[r2SCAN] single Ga interstitial in amorphous SiO2 containing one OH group for every six Si atoms, for q = +1, averaged over cells with only the lowest-energy site of each counted (remark: this method missed its lab check; the glass is a bond-switching model): shortest interatomic distance from Ga = 2.06 Å